KNa2Bi (#225)
functional: HSE06 without spin-orbit coupling
inversion energy by HSE06 without spin-orbit coupling (negative if inverted): 0.54 eV